{"formula": "GaBi", "sg": "Fm3̄m", "xc": "DFT (PBEsol)", "remark": "without LO-TO splitting", "ω_max(Γ) [cm-1]": 115}
{"formula": "Mg₃ZnSi₄O₁₂", "sg": "C2", "xc": "DFT (r2SCAN)", "effective mass of electrons [m0]": 0.50}
{"formula": "Ca₂In₂S₅", "sg": "P3̄m1", "case": "(0001) plane strained biaxially by +1.6%", "xc": "HSE06+D3", "lowest Γ-point phonon frequency excluding acoustic modes (imaginary reported as negative) [cm-1]": 27.91}
{"formula": "Au₄AgIn", "sg": "C2/m", "case": "uniaxially strained by +1.6% along [001]", "xc": "PET-OMAD-S (machine-learned potential)", "V/N [Å³/atom]": 17.6}
{"formula": "GeSi3", "sg": "P3m1", "case": "-1.2% biaxial strain in the (0001) plane", "xc": "Tersoff (force field)", "V/N [Å³/atom]": 20.3}
{"formula": "MgCuO₂", "sg": "Cmme", "xc": "hybrid DFT (HSE06)", "V/N [Å³/atom]": 9.5}
{"formula": "Sr2AgAs", "sg": "R-3m", "xc": "DFT (LDA)", "remark": "doubtful: it relaxed to a cell whose proportions differ from the given one's by over 8%", "formation energy from the elements [eV/atom]": -0.68}
{"formula": "TiNi₂P₂", "sg": "I4/mmm", "xc": "optPBE-vdW", "formation energy from the elements [eV/atom]": -0.63}
{"formula": "Cu₂CaGeTe₄", "sg": "I4̄2m", "case": "(100) plane strained biaxially by -2.4%", "xc": "PET-OMat-S+D3(BJ) (machine-learned potential)", "remark": "without LO-TO splitting", "ω_max(Γ) [cm-1]": 237}
{"formula": "La₂Ir₂Ni", "sg": "Immm", "xc": "DFT (PBEsol)", "remark": "without LO-TO splitting", "ω_max(Γ) [cm-1]": 240}
{"formula": "SnPb3STe3", "sg": "Pmm2", "xc": "DFT (PBEsol)", "ρ [g/cm^3]": 7.622, "average nearest-neighbor distance ⟨dNN⟩ [Å]": 2.977, "unit-cell edge length a [Å]": 4.431, "unit-cell parameter b [Å]": 8.871, "cell parameter along the c axis [Å]": 6.403, "first-shell ⟨d⟩ at the Pb site [Å]": 3.145}
{"formula": "TaMo₅", "sg": "P2/m", "xc": "r2SCAN-L", "V/N [Å³/atom]": 16.1}
{"formula": "RbLiZnS₂", "sg": "I4̄m2", "xc": "PBEsol+D3", "V/N [Å³/atom]": 20.6}
{"formula": "CoRh2Ir", "sg": "I-4m2", "xc": "SevenNet-l3i5 (machine-learned potential)", "G_VRH [GPa]": 91.18, "Young's modulus (Voigt–Reuss–Hill average) [GPa]": 243.7, "C11 [GPa]": 313.8, "C12 [GPa]": 233.8, "C13 [GPa]": 206.5, "C33 [GPa]": 316.5}
{"formula": "Ta₄Mo₃Pt", "sg": "Pmmm", "xc": "MACE-MPA-0 (machine-learned potential)", "K0 [GPa]": 260}
{"formula": "Nb₂Ti₂GeSi", "sg": "P4mm", "xc": "MACE-MPA-0 (machine-learned potential)", "C44 [GPa]": 84.82, "isotropic Poisson ratio (VRH)": 0.313, "longitudinal sound speed in the polycrystalline material [km/s]": 6.004, "transverse elastic wave velocity in the polycrystal [km/s]": 3.135, "Debye characteristic temperature from elastic data [K]": 415.3}